Computed values

* wurtzite AlN with Cr on 25% of the cation sites, stress-free, one quasi-random Al36Cr12N48 cell: r2SCAN+rVV10 (remark: not checked against measurements) lattice constant a 3.156 Å, lattice constant c 4.923 Å
* the reaction Al(C2H5)3* → Al(C2H5)2* + C2H5* on Al-terminated RuAl(100) precovered with 15.8 O per nm², 1.07 nm² cell: optB88-vdW//rev-vdW-DF2 (remark: the same calculation in rev-vdW-DF2 missed its lab check on clean surfaces' barriers; the surface itself rearranges; an adsorbed state may be short-lived; it may split as it lands; may include a further rebuilding of the surface) activation barrier from the adsorbed reactant 0.09 eV
* HfO2 (Pca21), Cu migration by the interstitial mechanism, path: the lowest for long-range travel along one line, charge +2: PBEsol (remark: the supercell may bias an open shell's anisotropy; not checked against measurements) slope of the migration barrier with tensile biaxial strain in the (001) plane -31 meV/%, slope of the migration barrier with tensile strain under uniaxial stress along [100] -17 meV/%
* transition state 1 in the aqueous-phase In–N scission of the InN model cluster InCl2(H2O)-NH2 by HBr, 3 further explicit waters, etchant at 1 mol/L, its parts already together, a path on which the metal first binds the new group; at this point: In-Br forms: ωB97M-V/SMD//B3LYP-D4 (remark: the vibrations don't confirm a saddle) In-N Wiberg bond order (bond to the leaving group) 0.38, intrinsic atomic orbital charge on the central In 1.30 e, intrinsic atomic orbital charge on the leaving N -0.81 e, In-Br Wiberg bond order (forming bond) 0.11
* R3m phase of InGaZnO4 with zirconium impurities occupying 6.25% of the zinc lattice sites (7.7×10²⁰ per cm³), non-SOC calculation, crystal with distinct Ga and Zn layers, ordered array of charge-neutral dopants, undoped lattice constants from r2SCAN: r2SCAN (remark: not checked against measurements) band velocity relative to the undoped band's (corrected for the array's band folding, at the Fermi surface) 0.99, spectral weight kept by the unfolded band (at the Fermi surface) 98 %, share of the band on Zr (at the Fermi surface) 0.4 %, share of the band on the replaced atom before doping (at the Fermi surface) 0.5 %
* gas-phase reaction Se(NEt2)2 → Se(NHEt)(NEt2) + C2H4: CCSD(T)//PBE0-D3(BJ) (remark: not checked against measurements) reaction enthalpy at 298 K 77.3 kJ/mol
* diamond cubic silicon (Fd-3m, no. 227), H_{i}, charge 0, spin 1/2, about D3d symmetry, nucleus: Si with 4 Si at 2.34 to 2.36 Å, 3.55 Å from the atom with the most spin, mean of 6 alike: HSE06 (remark: this charge is never the stable one; probably depends on the cell's size; rough, as it's sensitive to the k-mesh; the isotropic part lacks core polarization) principal ²⁹Si hyperfine value (smallest in size) -9.23 MHz, principal ²⁹Si hyperfine value (middle in size) -10.6 MHz, principal ²⁹Si hyperfine value (largest in size) -11.5 MHz
* an adlayer of atomic Br on Si-terminated Mo5Si3(110), 1.01 nm² cell: r2SCAN+rVV10//rev-vdW-DF2 (remark: not checked against measurements) mean formation energy per adsorbate (8.0 per nm², against Br2(g)) -1.78 eV, mean formation energy per adsorbate (9.0 per nm², against Br2(g)) -1.63 eV
* monoclinic gallium oxide, Si_{Ga}-V_{Ga} complex, charge -1, spin 1/2, on the Ga site with 4 O at a mean 1.84 Å and the Ga site with 4 O at a mean 1.84 Å, about Cs symmetry, nucleus: Ga with 4 O at 1.84 Å, 4.24 Å from the atom with the most spin: HSE06 (remark: this charge is never the stable one; the isotropic part lacks core polarization) principal ⁶⁹Ga hyperfine value (smallest in size) 2.60 MHz, principal ⁶⁹Ga hyperfine value (middle in size) 2.70 MHz, principal ⁶⁹Ga hyperfine value (largest in size) 12.3 MHz
* *MoO2I2 → *MoO2I + *I on Mo3Si(110) (Si-terminated): rev-vdW-DF2 (remark: it probably has a faster way to split) Mo-I distance in the transition state (breaking bond) 3.97 Å, magnitude of the transition state's imaginary frequency (rigid slab) 40 cm-1, net Bader charge on the adsorbate in the transition state -2.30 e, zero-point correction to the forward barrier -0.03 eV
* TiN(100) (clean surface), intact adsorbed BuNH2, surface concentration Γ = 0.86 nm⁻²: r2SCAN on r2SCAN+rVV10 geometries work function with the adsorbate 2.07 eV
* Hf0.5Zr0.5O2 in the tetragonal P42/nmc structure with Gd replacing 6.25% of the cations, charge-balanced by vacancies on 1.56% of the O sites, epitaxial constraint: polar phase (111), biaxial strain -1%, orientation of lowest energy for this phase, 1 SQS, Hf15Zr15Gd2O63: r2SCAN+rVV10 (remark: the tetragonal cell is distorted, and is tetragonal only on average) density 8.298 g/cm³, effective polar phonon frequency 204 cm-1